When the step along [010] on the (100) surface of Ni in Fm-3m (unreconstructed, one layer high, from the vicinal (501) surface with terraces 8.7 Å wide) is calculated with LDA on rescaled PBEsol geometries (remark: the same calculation in r2SCAN+rVV10 missed its lab check), the step formation energy E_step per unit cell along the step is 426 meV and the step energy per unit length is 124.4 meV/Å.
We ran RPBE on rescaled PBEsol geometries on the step running along the [1-11] direction on the (110) facet of Si2W (unreconstructed single-height step, C11b lattice, vicinal (4 3 -1) slab with 13.7 Å terraces, edge termination ranked third in PBEsol energy at midway μ, least coordinated atom W (5 neighbours), off-stoichiometric, missing 1 Si atom per period) (remark: the same calculation in r2SCAN+rVV10 missed its lab check) and found that its step formation energy per period at chemical potentials midway between the elemental limits is 1629 meV, its step line energy at the midpoint of the chemical potential range bounded by the pure elements is 356.9 meV/Å, its step formation energy per period in the W-rich limit (μ_W of pure W) is 1398 meV and its step formation energy per period in the Si-rich limit (μ_Si of pure Si) is 1860 meV.
When the close-packed B-type step (triangular microfacet) on the Ti-terminated (111) surface of cubic NTi in Fm-3m (unreconstructed monolayer-high step on vicinal (332) with 13.8 Å wide terraces, second most favorable edge termination in PBEsol at the midpoint of the chemical potential range, 2-fold Ti as its least coordinated atom, N-deficient by 0.33 atoms per step repeat compared with bulk plus terraces) is calculated with r²SCAN+rVV10 on rescaled PBEsol geometries (remark: this method missed its lab check; run without spin, though a magnetic state lies lower; the unreconstructed terrace may be unstable against steps), the step formation energy per period at chemical potentials midway between the elemental limits is 873 meV, the step line energy at the midpoint of the chemical potential range bounded by the pure elements is 291.7 meV/Å, the step formation energy per period in the Ti-rich limit (μ_Ti of pure Ti) is 192 meV and the step formation energy per period in the N-rich limit (μ_N of pure N) is 1555 meV.
When the step along [1-10] on the (110) surface of Rh in Fm-3m (unreconstructed, one layer high, from the vicinal (3 3 -1) surface with terraces 5.7 Å wide) is calculated with LDA on rescaled PBEsol geometries (remark: the same calculation in r2SCAN+rVV10 missed its lab check; not converged with the slab's thickness or the k-mesh), the step formation energy E_step per unit cell along the step is 6 meV and the step energy per unit length is 2.2 meV/Å.
We ran r²SCAN+rVV10 on rescaled PBEsol geometries on the step along [-12-10] (that of faces tilted towards (0001)) on the (10-11) surface of Co in P63/mmc (unreconstructed, terrace ending in a close pair of planes, one layer high, from the vicinal (10-12) surface with terraces 5.5 Å wide, second lowest-energy edge termination in PBEsol, whose least coordinated atom is Co with 7 neighbours) (remark: this method missed its lab check; depends on the convention for the terraces' area, here their perpendicular projection) and found that its step formation energy E_step per unit cell along the step is 278 meV and its step energy per unit length is 112.6 meV/Å.
We ran LDA on rescaled PBEsol geometries on the step along [011] on the (100) surface of Pt in Fm-3m (unreconstructed, one layer high, from the vicinal (7 -1 1) surface with terraces 9.7 Å wide) (remark: the same calculation in r2SCAN+rVV10 missed its lab check; not converged with the slab's thickness or the k-mesh) and found that its step formation energy E_step per unit cell along the step is 48 meV and its step energy per unit length is 17.5 meV/Å.